r²SCAN gives Ca$_{4}$AsS$_{2}$Cl (space group I4/mmm, #139) a volume of 24.4 Å³ per atom.
r²SCAN predicts that the cerium palladium silicide Ce$_{2}$PdSi$_{3}$ (space group P6/mmm, #191) has a volume of 21.0 Å³ per atom.